First-principles data

DFT (r2SCAN) run on Cu (Fm-3m, no. 225), pair of substitutional magnesium (replacing copper) and interstitial carbon atoms, supercell of 108 sites, pair distance 4.04 Å, 1 shared host neighbour, C with 6 neighbouring Cu finished: V_rel(pair) − ΣV_rel(isolated defects) = 0.5 Å³, max. displacement of a matrix atom = 0.13 Å, partial charge on magnesium from Bader analysis = 1.53 e, minimum Mg-Cu distance = 2.54 Å, distance of the magnesium atom from its nominal lattice position = 0.04 Å, partial charge on carbon from Bader analysis = -0.94 e
DFT (r2SCAN) run on CuAl2 (I4/mcm, no. 140), pair of substitutional titanium (replacing aluminum) and interstitial fluorine atoms, θ phase structure, 96-site supercell, 3.93 Å apart, sharing 1 host neighbour, F beside 2 Al finished: V_rel(pair) − ΣV_rel(isolated defects) = -0.2 Å³, max. displacement of a matrix atom = 0.45 Å, minimum Ti-Cu distance = 2.67 Å, distance of the titanium atom from its nominal lattice position = 0.17 Å, minimum F-Al distance = 1.77 Å
DFT (r2SCAN) run on Al (Fm-3m, no. 225), pair of substitutional silicon (replacing aluminum) and interstitial hydrogen atoms, supercell of 108 sites, d_pair = 1.91 Å, no host neighbors in common, CN(H–Al) = 3 finished: V_rel(pair) − ΣV_rel(isolated defects) = 0.7 Å³, max. displacement of a matrix atom = 0.10 Å, partial charge on silicon from Bader analysis = -1.66 e, minimum Si-Al distance = 2.64 Å, distance of the silicon atom from its nominal lattice position = 0.28 Å, partial charge on hydrogen from Bader analysis = -1.02 e
DFT (r2SCAN) run on Mo (Im-3m), H-N pair (interstitial H and interstitial N), 108-site supercell, 3.56 Å apart, sharing 1 host neighbour, H beside 4 Mo, N beside 6 Mo finished: V_rel(pair) − ΣV_rel(isolated defects) = -0.1 Å³, max. displacement of a matrix atom = 0.37 Å, partial charge on hydrogen from Bader analysis = -0.52 e, minimum H-Mo distance = 1.82 Å, partial charge on nitrogen from Bader analysis = -1.51 e, minimum N-Mo distance = 1.94 Å